compound; space group; theory; result; expt.
As1 Bi1 Cs2 Pb1; C2/m; DFT (r2SCAN); total magnetic moment per atom 0.00 μ_B/atom; -
B1 Li1 O4 Zn2; Pmn2_1; hybrid DFT (HSE06); computed E_g 4.86 eV; -
Bi3 Cs3 Mg2 Zn1; Pmmn; r²SCAN+rVV10; "G 11 GPa; Young modulus 27 GPa"; -
LiCoVO4; Imma; DFT (r2SCAN); "mass density 4.33 g/cc; E_hull (compound itself excluded from the hull) -1 meV per atom; atomisation energy per atom 5.37 eV atom⁻¹"; LiCoVO4 (spinel, Fd-3m): density = 4.24 g/cm³ (powder, X-ray density, X-ray diffraction)
Al1 Cs1 I4; P2_1/c; hybrid DFT (HSE06); formation energy from the elements -1.19 eV atom⁻¹; -
C4 Cu1 K1 Na2; R-3m; DFT (r2SCAN); formation energy from the elements 0.21 eV atom⁻¹; -
Co2 Cu1 In1 Te4; I-42m; DFT (r2SCAN); "mass density 5.95 g/cc; E_hull (compound itself excluded from the hull) 56 meV per atom; atomisation energy per atom 3.29 eV atom⁻¹"; -
Al1 Co2 Ta1; Fm-3m; DFT (PBE); formation energy from the elements -0.47 eV atom⁻¹; -